Simulation summary

methylated amorphous SiO2 as a model for SiOCH, with 2.8 Si–CH3 nm⁻² and 1.4 OH nm⁻², reaction Ru(tmm)(CO)3 → Ru(tmm)(CO)2* + CO (Ru(tmm)(CO)3 = tricarbonyl(trimethylenemethane)ruthenium) at a full inhibitor layer of (tert-butyl)(dimethylamino)dimethylsilane (bound by SiMe2(tBu)(NMe2) + H* → SiC6H15* + C2H7N; 0.7 per nm²), 1.45 nm² surface unit cell / optB88-vdW//r2SCAN+rVV10 (remark: not checked against measurements; one patch of a glass that a learned potential made; the slab may have a lower form) / reaction energy from the separated reactants to the separated products 1.09 eV
amorphous MoO3 with 4.1 OH per nm² (a model of molybdenum's native oxide), carrying the product of O-H* + MoCl5 → O-MoCl4* + HCl (with that O pulled off the surface), reaction MoOCl4* + H2 → MoHOCl3* + HCl, 1.46 nm² cell, gas at 10 Pa / transition-state theory on rev-vdW-DF2//r2SCAN+rVV10 (remark: not checked against measurements; an approximate top, which may be no true saddle; one patch of a glass that a learned potential made; the precursor's own reaction is doubtful; with estimated vibrations) / log10 of the probability of reaction per gas-surface collision at 250 °C -14.8
pristine Rh(111), reaction MoO2Cl2 → MoO2Cl* + Cl* at a full inhibitor layer of (dimethylamino)trimethylsilane (bound by SiMe3(NMe2) → SiC5H14N* + ½ H2; 2.0 per nm²), less one molecule per cell,, 0.99 nm² supercell, gas pressure 10 Pa / transition-state theory on optB88-vdW//r2SCAN+rVV10 (remark: not checked against measurements; an upper limit; its electronic state is in doubt; r2SCAN+rVV10's magnetism here may be an artefact; with estimated vibrations) / log10(r_net / s⁻¹) per site at 250 °C, competing reactions neglected 4.2 / log10(r_net / s⁻¹) per site at 400 °C, competing reactions neglected 4.1 / log10(r_net / s⁻¹) per site at 550 °C, competing reactions neglected 2.3
clean TiN(100), reaction RuO4 → RuO3* + O* at a full inhibitor layer of iodoethane (bound by EtI → C2H5* + I*; 1.7 per nm²), less one molecule per cell,, 1.78 nm² supercell, gas pressure 10 Pa / transition-state theory on optB88-vdW//r2SCAN+rVV10 (remark: not checked against measurements; from a constrained structure, not a true saddle; its electronic state is in doubt; no saddle was found; with estimated vibrations) / log10 of the probability of reaction per gas-surface collision at 250 °C 0.0
bare Cu(111), reaction Ta(NtBu)(NMe2)3 → Ta(NtBu)(NMe2)2* + NMe2* (Ta(NtBu)(NMe2)3 = (tert-butylimido)tris(dimethylamido)tantalum), 1.48 nm² cell, gas at 10 Pa / transition-state theory on optB88-vdW//r2SCAN+rVV10 (remark: r2SCAN+rVV10 missed its lab check on sticking probabilities) / base-10 logarithm of the unimolecular rate constant from the adsorbed state in s⁻¹ at 250 °C 7.3
amorphous HfO2 with 6.7 OH per nm², (cyclopentadienyl)trimethoxohafnium adsorbed on a full inhibitor layer of aniline (bound by aniline + OH* → C6H6N* + H2O; 4.2 per nm²), 1.19 nm² cell / r2SCAN+rVV10 (remark: not checked against measurements; one patch of a glass that a learned potential made) / adsorption energy for molecular (undissociated) adsorption, negative if favorable -0.73 eV
bare TiSi2(001) in the C54 phase, H2O adsorbed on a full inhibitor layer of 3-hexyne (bound by hexyne → C6H9* + H*; 2.6 per nm²), 1.57 nm² supercell, gas pressure 10 Pa / transition-state theory on r2SCAN+rVV10 (remark: this method missed its lab check on layers' densities and losses; the slab has a lower form) / lg θeq for molecular adsorption at 250 °C, with no reactions considered -8.6
hydroxylated monoclinic ZrO2(-111), with 4.5 bridging OH per nm², reaction O-H* + Zr(NMe2)4 → O-Zr(NMe2)3* + HNMe2 (Zr(NMe2)4 = tetrakis(dimethylamido)zirconium) at a full inhibitor layer of butanethiol (bound by BuSH + OH* → C4H9S* + H2O; 3.0 per nm²), less one molecule per cell,, 1.33 nm² cell / ωB97M-V//r2SCAN+rVV10 (remark: not checked against measurements; other bonds change too) / energy change of reaction from isolated reactants to adsorbed products -1.79 eV / reaction energy from the separated reactants to the separated products -0.90 eV
amorphous RuO2 film on Ru(0001) bearing 3.8 OH/nm² (model of the native oxide on Ru), bis(ethylcyclopentadienyl)ruthenium adsorbed, 1.57 nm² surface unit cell / RPBE//r2SCAN+rVV10 (remark: not checked against measurements; its electronic state is in doubt; one patch of a glass that a learned potential made) / adsorption energy for molecular (undissociated) adsorption, negative if favorable 0.52 eV
pristine Ru(0001), reaction Hf(NEtMe)4 → Hf(NEtMe)3* + NEtMe* (Hf(NEtMe)4 = tetrakis(ethylmethylamido)hafnium) at a full inhibitor layer of pyridine (bound by pyridine → pyridine*; 2.5 per nm²), 1.57 nm² supercell, gas pressure 10 Pa / transition-state theory on optB88-vdW//r2SCAN+rVV10 (remark: not checked against measurements; an unconfirmed saddle; the inhibitors move aside, over an unknown barrier; with estimated vibrations) / base-10 logarithm of the unimolecular rate constant from the adsorbed state in s⁻¹ at 250 °C -0.3
uncovered WC(0001) terminated by W, tricarbonyl(2,3-dimethylbutadiene)ruthenium adsorbed, 0.88 nm² surface unit cell / transition-state theory on rev-vdW-DF2//r2SCAN+rVV10 (remark: not checked against measurements) / Arrhenius E_des for intact molecular desorption at 250 °C 5.16 eV / lg(k_des/s⁻¹), molecular desorption, T = 150 °C -39.7 / lg(k_des/s⁻¹), molecular desorption, T = 250 °C -28.0 / lg(k_des/s⁻¹), molecular desorption, T = 350 °C -20.0 / lg(k_des/s⁻¹), molecular desorption, T = 450 °C -14.3
wurtzite-structure (B4) CoO(0001) with 5.7 bridging OH per nm², standing in for the native oxide of cobalt, reaction Ru(tmm)(CO)3 → Ru(tmm)(CO)2* + CO (Ru(tmm)(CO)3 = tricarbonyl(trimethylenemethane)ruthenium) at a full inhibitor layer of aniline (bound by aniline + OH* → C6H6N* + H2O; 3.6 per nm²), less one molecule per cell,, 1.40 nm² surface unit cell / r2SCAN+rVV10 (remark: not checked against measurements; from a constrained structure, not a true saddle) / transition-state energy referenced to the reactants at infinite separation 0.74 eV / activation barrier relative to the adsorbed state 1.43 eV / change in transition-state energy on inhibition, inhibited minus uninhibited, most favourable site on each surface 0.05 eV